Simulation summary

crystal, system, theory, minimum Bi–S separation [Å]
Bi adatom on free-standing 1H-MoS2 monolayer with a θ = 21.8° 5-7 tilt GB featuring Mo-Mo bonds, where the atom settles on the sheet, r2SCAN+rVV10, 2.77